Compound; Symmetry; Method; Direction-averaged hole mass m_h (harmonic mean) [m_0]
Li2AlGaTe4; Pc; r2SCAN; 0.417